Calculated properties

Calculations on the removal of one surface atom as GeH(g) on Ge(100)-(2×1), with one H on each dimer atom (1.28 nm² cell) with HSE06//r2SCAN+rVV10 (remark: not checked against measurements; an upper bound) yield an energy cost of removal at the easiest site found, with any ligands abstracted from the surface of 5.62 eV.